PBE+D3(BJ) predicts that 1T-NbS2 (P-3m1) (under +1% of biaxial strain in the (0001) plane) has a near-Fermi-level density of states (DOS, window half-width ≈ 0.4 eV) of 0.514 states/eV per atom.